{"compound": "BaAgSF", "space_group": "P4/nmm, no. 129", "system": "(100) surface, 16.8-Å-thick slab", "method": "r²SCAN+SOC", "calculated energy band gap [eV]": 1.75}
{"compound": "LaAg4Al2", "system": "(100)-oriented film, film thickness ~10 Å, plane indexed on the ordered lattice, Au replacing the outermost Ag atoms", "method": "HSE06", "calculated energy band gap [eV]": 0.00}